Computed values

According to LAK on r2SCAN geometries, GaAlAs2 (P-4m2) doped with beryllium to 3.4×10²⁰ cm⁻³ (3.12% of the aluminum sites) (ordered alloy supercell, periodic charge-neutral doping, pristine r2SCAN lattice constants, SOC not included) (remark: not checked against measurements) has a position of the Γ conduction-band minimum relative to Ec before doping of 0.144 eV, a doping shift ΔEΓ − ΔEc of the CB valley at Γ relative to the band edge of 0.002 eV, an energy of the electron valley a fraction 0.94 from Γ toward M, referenced to the CBM, undoped host of 0.248 eV and a doping-induced change in the energy of the conduction valley at 0.94 of the way along Γ→M relative to the CBM of 0.007 eV.